formula; space group; theory; density [g/cm³]; energy above competing phases [meV/atom]; cohesive energy [eV/atom]
Rb2SCl4; I4/mmm; r2SCAN+rVV10; 2.61; 67; 2.83